Relaxed structures from a DFT study of Si on B's site at the B core of the 30° Shockley partial in BAs (F-43m)

They can include metastable forms and reference structures, such as a clean host or a free molecule. Learned potentials proposed many of the starting structures, and made any amorphous part.

The defect in the dipole's cell (As288B287Si, net moment 1 μB), relaxed in r2SCAN:
576
Lattice="18.0959 -16.6167 0.8433 17.1672 16.6167 -0.6945 0 0 13.5337" pbc="T T T"
As 10.554 7.944 -0.265
B 12.53 8.626 -0.165
B 24.256 8.647 -0.209
B 14.576 3.103 -0.057
As 14.526 5.174 -0.113
As 20.395 5.181 -0.092
B 16.482 5.865 -0.091
B 22.333 5.881 -0.135
As 16.465 7.936 -0.104
As 22.317 7.943 -0.145
B 18.42 8.626 -0.099
As 12.551 10.707 -0.142
As 18.428 10.697 -0.075
B 14.526 11.392 -0.083
B 20.379 11.387 -0.094
As 18.506 2.414 -0.02
B 20.439 3.113 -0.045
As 14.579 13.467 -0.012
As 20.409 13.458 -0.04
B 16.551 14.166 0.011
As 10.888 -0.382 0.143
As 16.664 -0.353 0.086
B 12.792 0.329 0.079
B 18.591 0.342 0.066
B 22.645 -2.415 0.23
B 10.934 -2.465 0.252
As 24.706 -5.864 0.383
B 9.052 -5.289 0.403
As 9.044 -3.263 0.396
As 26.682 -3.034 0.434
As 7.09 -5.926 0.5
B 26.68 -5.143 0.476
B 5.184 -2.468 0.611
As 5.245 -0.368 0.749
B 28.707 -2.382 0.773
B 3.352 0.348 0.825
As 34.784 -0.356 0.978
B 32.878 0.355 1.031
As 3.551 2.431 1.007
B 5.557 3.105 1.084
As 28.857 -0.3 1.154
As 5.597 5.184 1.158
B 29.116 3.189 1.299
As 29.141 5.239 1.325
B 7.582 5.85 1.32
B 9.567 8.654 1.392
As 9.645 2.358 1.496
As 27.18 2.533 1.498
As 11.564 5.165 1.495
As 23.314 5.203 1.546
B 25.241 5.934 1.457
As 13.518 7.938 1.542
As 25.235 7.977 1.457
As 21.425 2.424 1.65
B 11.605 3.086 1.564
B 23.348 3.136 1.592
As 17.468 5.175 1.61
B 13.529 5.861 1.559
B 19.414 5.867 1.6
As 19.395 7.935 1.588
B 15.483 8.627 1.584
B 21.341 8.626 1.559
As 15.498 10.701 1.61
As 21.343 10.688 1.578
B 17.46 11.392 1.627
B 21.512 0.351 1.74
As 15.574 2.41 1.66
B 17.516 3.105 1.659
As 17.504 13.466 1.689
B 19.46 14.163 1.679
B 17.756 -13.472 1.846
As 8.079 -0.561 1.844
As 13.752 -0.36 1.798
As 19.587 -0.35 1.766
As 25.391 -0.297 1.768
B 9.89 0.309 1.811
B 15.68 0.339 1.766
As 15.8 -14.171 1.857
As 17.801 -11.401 1.908
B 19.764 -10.713 1.925
B 15.867 -7.943 1.946
As 15.849 -5.876 1.934
B 17.796 -5.186 1.923
As 11.911 -3.139 1.946
As 17.748 -3.115 1.874
B 13.837 -2.432 1.883
B 19.691 -2.422 1.872
B 13.917 -10.695 1.959
As 13.921 -8.632 1.977
As 19.779 -8.639 1.95
B 21.744 -7.953 1.993
As 21.735 -5.875 1.976
B 11.946 -5.206 1.989
B 23.697 -5.178 2.038
As 23.661 -3.098 1.97
B 25.613 -2.363 2.028
As 25.695 -8.668 2.14
B 10.024 -7.975 2.078
As 10.017 -5.928 2.083
B 8.068 -2.563 2.094
As 27.678 -5.863 2.211
B 6.118 -5.246 2.218
B 27.162 0.575 2.169
As 6.13 -3.193 2.257
B 29.665 -5.199 2.377
B 6.337 0.315 2.443
As 29.708 -3.119 2.451
B 31.712 -2.442 2.527
As 2.39 -0.359 2.502
B 0.475 0.349 2.55
As 31.909 -0.356 2.696
B 30.031 0.349 2.773
As 6.556 2.382 2.774
As 30.084 2.454 2.927
B 28.168 5.928 3.037
B 8.578 3.026 3.092
B 26.203 3.296 3.144
As 8.579 5.134 3.057
As 26.204 5.301 3.136
As 10.555 7.946 3.118
B 10.555 5.849 3.151
B 22.336 5.881 3.248
As 22.319 7.943 3.238
B 12.529 8.633 3.217
B 24.262 8.639 3.176
As 12.546 10.717 3.239
As 12.621 2.397 3.304
As 24.321 2.463 3.282
B 14.573 3.1 3.328
B 20.442 3.112 3.338
As 14.525 5.172 3.27
As 20.398 5.181 3.291
B 16.48 5.864 3.293
As 16.465 7.936 3.28
B 18.42 8.626 3.284
As 18.43 10.698 3.307
B 14.522 11.396 3.303
B 20.383 11.389 3.288
As 20.418 13.461 3.342
B 18.603 0.343 3.447
B 24.353 0.371 3.398
As 18.509 2.414 3.363
As 14.569 13.472 3.373
B 16.543 14.167 3.397
As 18.708 -14.177 3.525
B 20.683 -13.479 3.55
As 10.826 -0.385 3.542
As 16.674 -0.352 3.467
As 22.468 -0.337 3.462
B 12.754 0.327 3.476
B 14.852 -13.462 3.574
As 14.883 -11.394 3.629
As 20.736 -11.406 3.617
B 16.833 -10.705 3.61
As 16.843 -8.635 3.633
B 18.797 -7.947 3.637
As 18.782 -5.876 3.624
B 14.868 -5.188 3.625
B 20.737 -5.187 3.646
As 14.824 -3.12 3.578
As 20.689 -3.115 3.59
B 10.925 -2.456 3.639
B 16.759 -2.423 3.552
B 22.636 -2.408 3.613
B 22.713 -10.727 3.68
As 11.004 -8.645 3.746
As 22.733 -8.644 3.701
B 12.945 -7.947 3.68
As 12.93 -5.885 3.67
B 24.707 -7.956 3.797
As 24.711 -5.859 3.764
B 9.037 -5.245 3.791
As 9.017 -3.189 3.787
As 26.701 -3.036 3.802
As 7.09 -5.924 3.886
B 26.687 -5.142 3.853
B 5.202 -2.468 3.993
B 27.228 0.569 3.998
B 28.735 -2.394 4.134
As 5.318 -0.38 4.115
B 3.399 0.342 4.189
As 34.757 -0.356 4.379
As 28.988 -0.32 4.407
B 32.837 0.352 4.426
As 3.56 2.427 4.384
B 5.561 3.103 4.459
As 5.6 5.183 4.537
B 29.134 3.197 4.643
As 27.213 2.52 4.715
As 29.147 5.242 4.695
B 7.584 5.85 4.701
B 9.566 8.657 4.776
As 9.625 2.352 4.881
B 11.595 3.079 4.948
As 11.56 5.16 4.88
As 23.314 5.203 4.933
B 13.527 5.859 4.941
B 25.243 5.928 4.854
As 13.518 7.936 4.923
As 25.236 7.974 4.855
B 21.339 8.624 4.942
As 25.519 -0.28 5.011
As 15.576 2.411 5.042
As 21.422 2.425 5.037
B 17.518 3.105 5.042
B 23.345 3.137 4.972
As 17.468 5.175 4.993
B 19.414 5.867 4.982
As 19.395 7.934 4.972
B 15.483 8.625 4.966
As 15.499 10.7 4.99
As 21.34 10.686 4.963
B 17.462 11.391 5.009
B 15.685 0.34 5.142
B 21.499 0.351 5.133
As 17.507 13.465 5.068
B 19.464 14.163 5.058
As 15.791 -14.173 5.243
B 17.751 -13.473 5.234
As 13.763 -0.36 5.169
As 19.58 -0.35 5.161
B 9.806 0.3 5.215
As 17.799 -11.401 5.292
B 13.919 -10.692 5.337
B 19.762 -10.711 5.31
As 19.78 -8.636 5.334
B 15.868 -7.942 5.329
As 15.849 -5.876 5.318
B 17.795 -5.185 5.307
As 11.914 -3.14 5.323
As 17.747 -3.115 5.258
As 23.676 -3.084 5.344
B 13.84 -2.432 5.263
B 19.689 -2.421 5.257
As 13.922 -8.631 5.359
B 21.746 -7.949 5.377
As 21.74 -5.869 5.357
B 11.947 -5.208 5.368
B 23.706 -5.169 5.418
B 25.642 -2.346 5.385
As 25.695 -8.667 5.523
B 10.025 -7.978 5.454
As 10.018 -5.931 5.454
B 8.049 -2.559 5.527
As 27.676 -5.858 5.595
B 6.114 -5.249 5.603
As 6.12 -3.199 5.65
B 29.659 -5.194 5.765
As 29.698 -3.11 5.84
As 8.051 -0.556 5.811
B 6.248 0.329 5.848
B 31.695 -2.437 5.916
As 2.411 -0.359 5.867
B 0.498 0.349 5.916
As 31.821 -0.345 6.1
B 29.879 0.383 6.174
As 6.535 2.389 6.163
As 30.04 2.466 6.309
As 8.575 5.133 6.442
B 28.174 5.913 6.415
B 8.571 3.027 6.478
B 26.256 3.139 6.493
As 26.236 5.217 6.502
B 10.553 5.848 6.535
As 10.554 7.945 6.5
As 24.339 2.448 6.648
B 22.332 5.881 6.63
As 22.317 7.943 6.622
B 12.53 8.628 6.597
B 24.255 8.649 6.556
As 12.55 10.71 6.616
B 24.479 0.386 6.716
As 12.627 2.399 6.684
As 18.505 2.414 6.747
B 14.576 3.103 6.71
B 20.439 3.113 6.72
As 14.526 5.174 6.654
As 20.395 5.181 6.675
B 16.481 5.865 6.676
As 16.465 7.937 6.663
B 18.419 8.626 6.668
As 18.427 10.697 6.692
B 14.525 11.394 6.682
B 20.379 11.387 6.673
As 14.577 13.469 6.747
As 20.408 13.459 6.727
As 22.537 -0.338 6.811
B 12.791 0.329 6.846
B 18.589 0.342 6.832
B 16.55 14.167 6.774
As 18.716 -14.177 6.904
B 20.689 -13.48 6.929
B 16.755 -2.424 6.936
As 10.888 -0.382 6.91
As 16.663 -0.353 6.853
B 14.832 -13.468 6.958
As 14.875 -11.396 7.011
As 20.738 -11.407 6.998
B 16.829 -10.708 6.993
As 16.842 -8.636 7.016
B 18.798 -7.947 7.021
As 18.784 -5.875 7.007
B 14.865 -5.189 7.009
B 20.741 -5.184 7.028
As 14.82 -3.121 6.963
As 20.696 -3.111 6.969
B 10.934 -2.465 7.019
B 22.648 -2.408 6.988
B 22.715 -10.729 7.062
As 11 -8.649 7.128
As 22.734 -8.644 7.084
B 12.943 -7.95 7.063
As 12.925 -5.887 7.054
As 24.71 -5.858 7.146
B 24.707 -7.956 7.18
B 9.052 -5.288 7.17
B 26.683 -5.138 7.238
As 9.044 -3.262 7.163
As 26.688 -3.025 7.186
As 7.09 -5.924 7.267
B 5.183 -2.467 7.378
B 28.71 -2.39 7.534
As 5.245 -0.368 7.517
B 3.352 0.349 7.591
As 34.781 -0.356 7.734
B 32.873 0.355 7.773
As 3.551 2.431 7.774
As 28.889 -0.31 7.882
B 5.557 3.105 7.851
As 5.597 5.184 7.924
B 29.121 3.188 8.052
As 29.142 5.239 8.086
B 7.582 5.85 8.086
As 27.18 2.551 8.219
B 25.245 5.927 8.203
As 25.237 7.973 8.216
B 9.566 8.655 8.158
As 9.645 2.359 8.264
B 11.605 3.086 8.331
B 23.355 3.132 8.347
As 11.564 5.165 8.262
As 23.318 5.201 8.308
B 13.529 5.862 8.325
As 13.518 7.94 8.307
B 21.341 8.625 8.326
As 21.343 10.688 8.345
As 15.574 2.41 8.427
As 21.429 2.424 8.412
B 17.517 3.105 8.426
As 17.468 5.175 8.377
B 19.414 5.867 8.367
As 19.396 7.935 8.356
B 15.482 8.628 8.351
As 15.496 10.703 8.376
B 17.459 11.393 8.394
B 19.459 14.164 8.446
As 19.591 -0.35 8.526
As 25.369 -0.307 8.474
B 15.68 0.339 8.534
B 21.52 0.352 8.489
As 17.502 13.467 8.454
As 15.797 -14.171 8.618
B 17.754 -13.472 8.612
As 17.749 -3.115 8.639
B 19.692 -2.422 8.636
As 8.078 -0.561 8.613
As 13.753 -0.36 8.565
B 9.889 0.309 8.579
As 17.801 -11.401 8.673
B 13.918 -10.695 8.723
B 19.763 -10.713 8.691
As 13.921 -8.633 8.742
As 19.78 -8.638 8.716
B 15.867 -7.944 8.712
As 15.85 -5.876 8.7
As 21.735 -5.874 8.741
B 17.796 -5.185 8.689
As 11.911 -3.139 8.712
As 23.66 -3.098 8.731
B 13.838 -2.432 8.65
B 27.174 0.56 8.699
B 10.025 -7.977 8.842
B 21.745 -7.952 8.759
As 10.017 -5.929 8.849
B 11.947 -5.207 8.755
B 23.699 -5.178 8.803
B 25.614 -2.364 8.782
As 25.695 -8.667 8.906
B 8.068 -2.563 8.861
As 27.678 -5.862 8.975
B 6.118 -5.246 8.985
As 6.13 -3.193 9.025
B 29.668 -5.21 9.14
As 29.717 -3.135 9.207
B 6.336 0.315 9.211
B 31.717 -2.445 9.29
As 2.386 -0.359 9.267
B 0.469 0.35 9.313
As 31.933 -0.356 9.445
B 30.058 0.351 9.51
As 6.555 2.382 9.541
As 30.082 2.458 9.69
As 8.578 5.134 9.823
B 28.172 5.929 9.801
B 8.578 3.026 9.859
B 26.201 3.305 9.889
As 26.203 5.313 9.889
B 10.554 5.849 9.918
As 10.554 7.946 9.885
B 24.264 8.634 9.939
As 24.32 2.465 10.048
As 14.525 5.173 10.037
B 22.339 5.878 10.013
As 16.465 7.936 10.046
As 22.32 7.941 10.004
B 12.529 8.631 9.984
As 12.547 10.714 10.007
B 24.349 0.367 10.141
As 12.621 2.397 10.07
As 18.511 2.414 10.129
B 14.573 3.101 10.095
B 20.446 3.11 10.103
As 20.4 5.179 10.057
B 16.48 5.864 10.059
B 18.42 8.627 10.051
As 18.429 10.699 10.074
B 14.522 11.396 10.071
B 20.382 11.389 10.055
As 14.57 13.472 10.142
As 20.417 13.462 10.109
As 16.678 -0.352 10.233
As 22.461 -0.34 10.217
B 12.754 0.327 10.243
B 18.609 0.343 10.212
B 16.543 14.167 10.165
As 18.706 -14.177 10.29
B 14.852 -13.462 10.34
B 20.682 -13.479 10.316
As 14.825 -3.12 10.345
B 16.761 -2.423 10.318
As 10.827 -0.385 10.309
As 14.884 -11.392 10.394
As 20.735 -11.407 10.383
B 16.834 -10.706 10.376
B 22.712 -10.728 10.446
As 16.843 -8.635 10.399
B 12.947 -7.946 10.446
B 18.798 -7.948 10.404
As 12.93 -5.884 10.436
As 18.782 -5.876 10.39
B 14.87 -5.188 10.392
B 20.736 -5.189 10.412
As 20.688 -3.117 10.354
B 10.925 -2.457 10.406
B 22.635 -2.414 10.377
As 11.005 -8.643 10.511
As 22.732 -8.645 10.468
As 24.71 -5.862 10.53
B 24.708 -7.958 10.564
B 9.038 -5.247 10.558
B 26.689 -5.146 10.621
As 9.018 -3.19 10.554
As 26.699 -3.036 10.572
As 7.092 -5.927 10.651
Si 27.209 0.53 10.743
B 5.201 -2.469 10.76
B 28.763 -2.449 10.907
As 5.316 -0.38 10.882
B 3.396 0.342 10.956
As 34.757 -0.355 11.146
As 29.185 -0.413 11.204
B 32.837 0.353 11.197
As 3.559 2.427 11.151
B 5.561 3.102 11.226
As 5.599 5.183 11.304
B 29.159 3.221 11.421
As 27.204 2.678 11.544
As 29.16 5.264 11.465
B 7.584 5.849 11.468
B 9.565 8.655 11.543
As 9.625 2.352 11.648
As 11.56 5.16 11.646
B 25.245 5.925 11.623
As 25.237 7.972 11.621
B 11.595 3.079 11.715
B 23.347 3.135 11.745
As 23.315 5.202 11.702
B 13.527 5.859 11.709
B 19.415 5.867 11.749
As 13.517 7.936 11.691
As 19.395 7.934 11.738
B 15.483 8.625 11.734
B 21.34 8.624 11.708
As 21.341 10.686 11.729
As 15.577 2.411 11.808
As 21.424 2.424 11.805
B 17.519 3.105 11.808
As 17.469 5.175 11.759
As 15.499 10.7 11.758
B 17.461 11.391 11.776
As 17.507 13.465 11.836
B 19.464 14.163 11.826
As 13.764 -0.36 11.936
As 25.369 -0.364 11.86
As 19.584 -0.35 11.929
B 15.687 0.34 11.908
B 21.508 0.351 11.903
As 15.79 -14.172 12.012
B 17.75 -13.473 12
As 17.748 -3.115 12.025
B 13.841 -2.432 12.03
B 19.691 -2.422 12.024
B 9.806 0.3 11.982
As 17.798 -11.402 12.059
B 13.93 -10.682 12.105
B 19.761 -10.713 12.076
As 13.926 -8.624 12.126
As 19.777 -8.64 12.101
B 21.742 -7.956 12.144
B 15.871 -7.939 12.096
As 15.851 -5.873 12.085
As 21.732 -5.88 12.125
B 11.948 -5.208 12.135
B 17.797 -5.184 12.074
As 11.914 -3.14 12.09
As 23.654 -3.115 12.116
B 10.026 -7.978 12.221
As 10.018 -5.932 12.22
B 23.695 -5.189 12.186
B 25.618 -2.406 12.174
As 25.695 -8.668 12.29
B 8.049 -2.56 12.293
As 27.675 -5.861 12.366
B 6.114 -5.251 12.369
As 6.121 -3.201 12.416
B 29.662 -5.209 12.54
As 29.706 -3.133 12.629
As 8.051 -0.556 12.576
As 2.409 -0.359 12.635
B 6.247 0.329 12.615
B 31.7 -2.44 12.691
B 0.495 0.35 12.687
As 31.847 -0.345 12.896
As 6.535 2.389 12.929
B 29.912 0.387 13
As 30.045 2.471 13.091
B 8.571 3.027 13.245
As 8.575 5.133 13.209
B 28.176 5.918 13.19
B 26.238 3.166 13.326
As 26.229 5.238 13.294
B 10.553 5.847 13.302
As 24.331 2.451 13.432
As 12.627 2.399 13.451
As 22.523 -0.341 13.603
B 24.457 0.389 13.561
As 18.715 -14.177 13.672
B 14.836 -13.466 13.729
B 20.689 -13.48 13.696
As 14.82 -3.12 13.729
As 20.692 -3.113 13.739
B 16.756 -2.424 13.703
As 14.878 -11.394 13.782
As 20.738 -11.408 13.765
B 16.831 -10.707 13.761
B 22.714 -10.731 13.829
As 16.843 -8.635 13.784
B 12.944 -7.948 13.831
B 18.798 -7.948 13.788
As 12.926 -5.885 13.821
As 18.783 -5.875 13.775
B 14.866 -5.188 13.776
B 20.739 -5.187 13.797
As 11 -8.645 13.897
As 22.733 -8.647 13.851
B 24.706 -7.959 13.948
